{"formula": "FeSi-type RuSi", "case": "Sn atom occupying a Si lattice site", "xc": "DD-RSH-CAM", "remark": "this charge state isn't settled", "distance between Sn and its nearest neighbor Ru in the -2 charge state [Å]": 2.54, "off-center displacement of Sn (charge state -2) [Å]": 0.01}